α-cristobalite SiO2(101) with 4.9 NH2 per nm², O atom (in C4H10AlO; bonded to C and Al; accepting an H bond from N) of the adsorbed product of the step N-H* + AlMe2(OiPr) → N-AlMe(OiPr)* + CH4, coverage 0.61 per nm² / r2SCAN+rVV10 (remark: one of several forms of this termination; the surface is metastable, as it has a lower form; the product may have lower forms) / oxygen–carbon bond length 1.42 Å / oxygen–aluminum bond length 1.74 Å / accepted H-bond length (H···acceptor, N donor) 1.88 Å / height above the topmost non-hydrogen atom of the adsorbate-free surface 1.5 Å